r2SCAN meta-GGA predicts that Rh2ZnGe (Fm-3m) has a formation energy of -0.52 eV/atom. r²SCAN+rVV10 gives C18H17Cl2NO5 (P1) a formation energy of -0.20 eV/atom. r2SCAN meta-GGA gives SmRu3B2 (P6/mmm) a formation energy of -0.48 eV/atom. r2SCAN meta-GGA predicts that SrMgCu (Immm) has a formation energy of -0.04 eV/atom. r²SCAN+rVV10 gives TaHI6 (P-1) a formation energy of -0.37 eV/atom. r2SCAN meta-GGA gives LiLuSn (P63mc) a formation energy of -0.67 eV/atom. r2SCAN meta-GGA gives Fe12SiB5 (Immm) a formation energy of -0.15 eV/atom. r2SCAN meta-GGA predicts that LaScNi2Sn2 (P-3m1) has a formation energy of -0.69 eV/atom. r2SCAN meta-GGA predicts that Sc4NiGa (P21/m) has a formation energy of -0.39 eV/atom. r2SCAN meta-GGA gives AlRhSe3 (Pnma) a formation energy of -0.76 eV/atom. r²SCAN+rVV10 predicts that AgAuC4S4O12F12 (C2/c) has a formation energy of -1.36 eV/atom. r2SCAN meta-GGA predicts that Sm5Pt2O12 (C2/m) has a formation energy of -2.74 eV/atom. r²SCAN+rVV10 gives Cs2Mg2Po3 (C2/m) a formation energy of -0.99 eV/atom. r²SCAN+rVV10 predicts that CsBr2F (P4/mmm) has a formation energy of -1.51 eV/atom. r2SCAN meta-GGA gives Nb7Co6 mu phase a formation energy of -0.08 eV/atom. r²SCAN+rVV10 predicts that YbHAt (P4/nmm) has a formation energy of -1.12 eV/atom. r2SCAN meta-GGA gives CrCo2Ni6 (Fmmm) a formation energy of 0.04 eV/atom. r²SCAN+U predicts that high-pressure orthorhombic tungsten(IV) oxide has a formation energy of -1.92 eV/atom. In experiments on WO2 (monoclinic, P21/c), the formation enthalpy is -589.5 kJ/mol (298 K). r2SCAN meta-GGA gives Tm5As2O10Cl (C2/m) a formation energy of -3.21 eV/atom. r²SCAN+rVV10 gives NaPu2Cl6 (P42/mnm) a formation energy of -2.35 eV/atom. r2SCAN meta-GGA gives CoSn6Sb (C2/m) a formation energy of 0.13 eV/atom. r2SCAN meta-GGA gives Pb2RuF8 (C2/m) a formation energy of -2.34 eV/atom. r2SCAN meta-GGA gives LaYPd5Si2 (P4/mmm) a formation energy of -0.92 eV/atom. r²SCAN+rVV10 gives Tl2O (R-3m) a formation energy of -0.68 eV/atom. Measurements on Tl2O (R-3m) find a formation enthalpy of -42.7 kcal/mol (298 K).